Computed values

Crystal; Space group; Case; Theory; Remark; Result
Co1 Ir1 Ta4; P4/mcc; (101) face, 9.8 Å thick film; PET-OMat-S (machine-learned potential); -; specific surface energy 2.46 J/m²
anti-Ruddlesden-Popper Sr4Sb2O; I4/mmm; -; DFT-r2SCAN; -; volume 30.8 Å³/atom
Fe2 Rh1 Ti1; F-43m; -; PBEsol+SOC; -; magnetic moment per atom 1.18 μB per atom
Ca2NiWO6; P21/c; (010) surface, 11.0 Å film; DFT-r2SCAN; -; magnetic moment per atom 0.20 μB per atom
Fe3CoNi; -; (11-20) film, about 7 Å thick, with Al for the outermost Fe; DFT-HSE06; doubtful; vacuum work function 4.20 eV
In2 La6 Sb1; P-62m; (10-10) face, 22.6 Å thick film; DFT-r2SCAN; -; vacuum work function 2.89 eV
Ba1 N3 W1; C2/m; -; DFT-HSE06; -; volume 16.8 Å³/atom
Cl3 Fr1 Tl1; -; slab model of the (110) surface, roughly 8 Å in thickness, outermost Cl sites occupied by I; mBEEF; -; calculated energy gap 0.82 eV
Ga1 Mn1 Ni1 Rh1; F-43m; (110) face, 6.2 Å thick film; HSE03; -; "DOS within ~0.2 eV of EF 0.347 states/eV per atom; spin polarisation in the vicinity of the Fermi level 16.02 %; max. atomic spin moment ms 4.378 μB"
W2S3Se; Imm2; neutral Se vacancy, 24-atom cell, from the pure elements; HSE06+D3(BJ); doubtful: it includes the strain energy of another functional's geometry; formation energy 3.66 eV
C1 Hf3 N4 Zr2; C2/m; -; DFT-HSE06; -; DOS within ~0.4 eV of EF 0.238 states/eV per atom
Ag3 S3 Se1 V1; R3m; neutral vanadium self-interstitial, 32-atom supercell, elemental reference states; DFT-PBEsol; -; formation energy 1.37 eV
I4 Se1 Tl2; I4/mmm; -; DFT-PBEsol; without LO-TO splitting; maximum zone-center phonon frequency (no LO-TO splitting) 150 cm⁻¹
Ag4 Ge2 Sc3; P31m; neutral Ag_{i}, 27-atom supercell; DFT-HSE06; -; DOS within ~0.4 eV of EF 0.304 states/eV per atom
Y8In3GaO2; Pm; -; SevenNet-l3i5 (machine-learned potential); -; volume 26.4 Å³/atom
Br1 H1 I1 Y1; R3m; neutral V_{I}, 28-atom supercell; HSE06+D3(BJ); -; "calculated maximum gap around the Fermi energy 2.203 eV; calculated highest occupied to lowest unoccupied eigenvalue gap 1.321 eV; cell spin magnetic moment 1 μB; max. atomic spin moment ms 0.141 μB"
In2Sb2SeTe5; Cm; neutral Te-on-In antisite (6-fold site), 30-atom cell; r²SCAN+D3(BJ); -; "average outward displacement of the defect's nearest neighbors 0.060 Å; max. displacement of host atoms 0.146 Å"
TaW3S7Te; P1; Br substituting for S (site 3 of 7), 1 in 14; optB88-vdW; -; DOS within ~0.4 eV of EF 0.209 states/eV per atom
Sr2ZnO3; Pnma; P substituting for O (site 1 of 3), 1 in 24; DFT-HSE06; doubtful: it includes the strain energy of another functional's geometry; energy of substitution 4.90 eV
AuGa; P63/mmc; (10-10) surface, 10.0 Å film; DFT-HSE06; -; DOS within ~0.2 eV of EF 0.377 states/eV per atom
CaPt2B2C; I4/mmm; neutral Pt-on-B antisite, 30-atom cell, from the pure elements; SOGGA; doubtful: it includes the strain energy of another functional's geometry; formation energy 2.84 eV
Ca1 La1 Pt4; F-43m; neutral Ca_{La}, 24-atom supercell; DFT-HSE06; -; DOS within ~0.4 eV of EF 0.529 states/eV per atom
Mg1 O8 Ta2 Zr1; P2; neutral Mg_{Ta} (site 2 of 2), 24-atom supercell; DFT-r2SCAN; -; "average outward displacement of the defect's nearest neighbors 0.086 Å; max. displacement of host atoms 0.158 Å"
Ca3 Ge2 In3 Pd1; P31m; neutral V_{In}, 27-atom supercell, elemental reference states; PET-MAD-S 1.6 (machine-learned potential); -; formation energy 1.50 eV
Au1 Cu1 S3 Se1; P21/m; -; DFT-HSE06; -; calculated energy gap 1.20 eV
Cd4 S3 Se2 Zn1; Cm; (010) face, 4.1 Å thick film; DFT-r2SCAN; -; CBM depth below vacuum 3.63 eV
Cu1 Ga1 Hf2; Fm-3m; (110) face, 6.9 Å thick film; DFT-r2SCAN; -; "average nearest-neighbour interatomic distance 2.732 Å; distance between the top and bottom atomic planes of the slab 5.467 Å; minimum interatomic distance 2.685 Å"
BaPtBi; P63/mmc; -; DFT-r2SCAN; -; calculated energy gap 0.00 eV
Ta8W; I4/mmm; (100) surface, 19.6 Å film; EAM (force field); -; specific surface energy 2.38 J/m²
Cl6 Ge1 Na2 Pb1; R3; -; DFT-PBEsol; -; "elastic modulus C33 27.43 GPa; elastic modulus C44 8.98 GPa; frequency of the highest optical mode at Γ in the computed cell 240.3 cm⁻¹; isotropic Poisson ratio (VRH) 0.354; longitudinal wave velocity of the polycrystalline aggregate 2.883 km s⁻¹; vt (polycrystal) 1.371 km s⁻¹"
Mg5Zn; P-6m2; (11-20) surface, 4.7 Å film; PET-OMat-S (machine-learned potential); -; specific surface energy 0.70 J/m²
Al1 Cu2 Se2 Te1; Cmc21; (100) face, 5.9 Å thick film; DFT-HSE06; -; DOS within ~0.2 eV of EF 0.714 states/eV per atom